{"compound": "orthorhombic BaZnCl4", "space_group": "Pnna, #52", "system": "300 K", "method": "r²SCAN+rVV10", "cubic anharmonicity of the forces at classical thermal amplitudes as a percentage of the harmonic term": 25, "four-phonon share of heat-carrying phonon scattering in per cent": 26, "Wigner coherence term as a percentage of total κL": 32}
{"compound": "monoclinic ordered Mg0.5Hg0.5S", "space_group": "Cm, #8", "method": "r²SCAN", "Mg-projected mean phonon frequency [1/cm]": 256, "Hg-projected mean phonon frequency [1/cm]": 56, "S-projected mean phonon frequency [1/cm]": 237}
{"compound": "monoclinic Bi6HfO8(PO4)2", "space_group": "C2, #5", "system": "electrons as charge carriers", "method": "HSE06 with spin–orbit coupling", "900 K Seebeck coefficient when doped to 1e+18 carriers per cubic centimeter [μV K⁻¹]": -633, "900 K Seebeck coefficient when doped to 1e+19 carriers per cubic centimeter [μV K⁻¹]": -434, "900 K Seebeck coefficient when doped to 1e+20 carriers per cubic centimeter [μV K⁻¹]": -237, "900 K Seebeck coefficient when doped to 1e+21 carriers per cubic centimeter [μV K⁻¹]": -60}
{"compound": "Rb2GeSi3O9", "space_group": "P63/m", "system": "at 600 K", "method": "r²SCAN", "cubic anharmonicity of the forces at classical thermal amplitudes as a percentage of the harmonic term": 20, "four-phonon share of heat-carrying phonon scattering in per cent": 16, "Wigner coherence term as a percentage of total κL": 30}
{"compound": "tetragonal MgGa2SnAs4", "space_group": "I-42m, #121", "method": "r²SCAN", "remark": "signs depend on the cell's orientation", "NLO coefficient d14 [pm/V]": 120}
{"compound": "tetragonal YPdAuSi2", "space_group": "I-4m2, #119", "method": "PBEsol with spin–orbit coupling", "λe-ph": 0.32, "share of the total EPC constant due to the three lowest-frequency phonon branches [%]": 27, "superconducting Tc [K]": 0.00, "anisotropic superconducting transition temperature [K]": 0.00, "phonon-enhanced Sommerfeld coefficient [mJ/(K² mol of formula units)]": 4.9, "electronic density of states N(EF) for both spin directions [per eV per atom]": 0.31}
{"compound": "rhombohedral Mn2FeNbO6", "space_group": "R3, #146", "system": "300 K", "method": "r²SCAN+U", "κph ∥ a [W/m·K]": 5.2, "lattice thermal conductivity along the b axis [W/m·K]": 5.2, "c-axis lattice thermal conductivity [W/m·K]": 4.9}
{"compound": "GaSnON", "space_group": "Pca21", "method": "r²SCAN+rVV10", "mean on-site force constant Φii of Ga [N/m]": 310, "mean on-site force constant Φii of Sn [N/m]": 184, "mean on-site force constant Φii of O [N/m]": 181, "mean on-site force constant Φii of N [N/m]": 295}
{"compound": "orthorhombic SrMgSn", "space_group": "Pnma, #62", "method": "r²SCAN", "phonon free energy at 50 K [meV per atom]": 24, "phonon free energy at 100 K [meV per atom]": 18, "phonon free energy at 200 K [meV per atom]": -6, "phonon free energy at 298 K [meV per atom]": -42, "phonon free energy at 600 K [meV per atom]": -194, "phonon free energy at 1000 K [meV per atom]": -457}
{"compound": "SrCaTe4", "space_group": "P4/nbm", "method": "r²SCAN+rVV10", "mean on-site force constant Φii of Sr [N/m]": 62, "mean on-site force constant Φii of Ca [N/m]": 54, "mean on-site force constant Φii of Te [N/m]": 80}
{"compound": "monoclinic Cd2Zn2TeSe3", "space_group": "C2, #5", "method": "r²SCAN+rVV10 and r²SCAN", "remark": "signs depend on the cell's orientation", "piezo constant e34 [C/m²]": -0.09, "piezo constant e36 [C/m²]": -0.07}
{"compound": "tetragonal VWO4", "space_group": "I4_1md, #109", "method": "r²SCAN+U", "V magnetic moment [Bohr magnetons]": 1.56, "W magnetic moment [Bohr magnetons]": 0.50}